- BaTi2O5 (Pnma): r2SCANh ε<sub>∞</sub> 4.16, lowest optical phonon frequency at Γ 69 cm^-1, ω<sub>max</sub>(Γ) with LO–TO splitting 931 cm^-1
- CoNiSi (Pnma, #62): r2SCAN, for the best-conducting or the mean polarisation (remark: above a zero of ε1 at 0.62 eV that is too damped to count) lowest plasmon energy for the most conductive or the average polarisation 21.69 eV
- RhAsS (P2<sub>1</sub>3, #198): a photodiode's simulation (drift-diffusion, with HSE06's gap and AMSET on r2SCAN's bands) (remark: for evenly absorbed light, since the calculation absorbs none) photodiode 3 dB bandwidth 3.31 GHz, photocurrent density at saturation 928.5 A/cm²
- Ag4SiO4 (P42/n), (111) surface: DFT-PBEsol ionization energy 5.95 eV
- Co4 Ga1 Tb1 (P6/mmm): r2SCAN+DMFT at 600 K with a fixed double counting (remark: 4f levels left out) visible light transmittance of a 10 nm metal film (DMFT) 23 %, E<sub>g</sub> from paramagnetic DMFT optics 0.0 eV, DMFT optical spectral weight below 0.5 eV relative to band theory 91 %, DMFT absorption coefficient at 5000 nm 29.7 per μm, DMFT reflectance at 5000 nm 84 %, solar absorptance α<sub>s</sub> of a planar surface (DMFT) 35.3 %
- CaNdAlO<sub>4</sub> (Cmcm, #63), (010) surface plane: r2SCAN+rVV10 (remark: 4f levels left out) ionization energy 4.76 eV
- Ba<sub>2</sub>Sc<sub>2</sub>O<sub>5</sub> (Pbam, #55): DFT-HSE06 computed minimum direct band gap 4.34 eV, computed band gap with SOC 4.17 eV, theoretical density 5.26 g/cm³, energy relative to competing phases 17 meV/atom
- LiAlTe2 (I-42d), temperature: 300, mass of: Li, mass: 64.0: Boltzmann equation in r2SCAN, with Li's mass set to 64 orientation-averaged phonon thermal conductivity at room temperature from the Boltzmann transport equation using r²SCAN and a modified mass for one element 3.73 W/m·K, phonon thermal conductivity κ<sub>ph</sub> in the highest-κ direction at room temperature, from the Boltzmann equation with r2SCAN and a modified mass for one element 4.14 W/m·K, minimum over directions of the lattice thermal conductivity κ<sub>l</sub> at room temperature from r2SCAN Boltzmann transport with mass substitution on one element 3.52 W/m·K, lattice thermal conductivity anisotropy κ<sub>max</sub>/κ<sub>min</sub> at room temperature with one element's mass changed (BTE, r2SCAN) 1.18, r2SCAN BTE isotope-pure κ<sub>ph</sub> at room temperature, averaged over directions, with one element assigned a different mass 3.80 W/m·K, mean relative phonon linewidth at room temperature (BTE, r2SCAN, one element's mass changed) 1.23 %
- Li2Pt (P6/mmm): r2SCAN, harmonic lowest zone-center optical phonon frequency from r2SCAN (imaginary modes shown as negative) -65 cm^-1, maximum Γ-point phonon frequency ω<sub>max</sub> (r²SCAN, no non-analytic term correction) 498 cm^-1, min. cell-doubling phonon freq. (r2SCAN, imaginary as negative) 40 cm^-1, r²SCAN minimum phonon frequency (negative if imaginary, otherwise set to 0) -65 cm^-1, phonon cutoff frequency from r2SCAN 508 cm^-1
- CaScIn (P6<sub>3</sub>/mmc, #194): DFT-r2SCAN theoretical density 4.16 g/cm³, energy relative to competing phases 55 meV/atom, cohesive energy of the solid 3.25 eV/atom, electronic density of states at the Fermi level N(E<sub>F</sub>) 0.16 per eV per atom
- NaCu3Al9 (C2/m): r2SCAN, with a core hole average Al 2p3/2 binding energy (core-hole method) 72.71 eV, site-to-site spread in Al 2p3/2 binding energy (max − min) 0.18 eV
- Y<sub>2</sub>ScN<sub>3</sub> (P-3m1, #164): r2SCAN+rVV10 net magnetic moment μ 0.00 μ_B/atom